We ran GGA-PBEsol on monoclinic Pb3Ti2SnO9 (No. 6) ((001) plane strained biaxially by +0.75%) (remark: doubtful) and found that its electron band mass is 3.58 m₀.
We ran GGA-PBEsol on monoclinic SnWO5 (No. 8) and found that its electron band mass is 1.65 m₀.
We ran GFN1-xTB (tight binding) on a sheet of TiPt2S2Se4 (remark: doubtful) and found that its electron band mass is 4.91 m₀.
When monoclinic ordered Hf0.5Zr0.25Ti0.25S2 (No. 10) (strained +3.38% in shear between [010] and [001]) is calculated with PBE+D3(BJ) (remark: doubtful), the electron band mass is 0.57 m₀.